Simulation summary

Compound  System  Theory  Remark  Free energy of activation ΔG_act (25 °C, max. rise from reactants or any prior minimum) [kJ/mol]  log10 of the pseudo-first-order Eyring rate constant per bond in s⁻¹ at 25 °C and 1 mol/L etchant
Si–Ge oxidation reaction between HO2⁻ and the SiH2(OH)–Ge(SiH3)3 molecular cluster model of SiGe in aqueous solution  multistep oxidation in 1 M etchant with 3 extra explicit solvent waters  r2SCAN-D4/SMD//B3LYP-D4  this method missed its lab check; ωB97M-V's barriers for Ge and SiGe are far above those from measured etch rates  37.5  6.2
Si-C bond breaking in the Si(OH)3-CH2CH2SiH3 model cluster for SiC or SiCO (etch species: HF2⁻, solvent: water)  3 extra explicit H2O, [etchant] = 1 M, direct route, no adduct  r2SCAN-D4/SMD//B3LYP-D4  this method missed its lab check  143.0  -12.3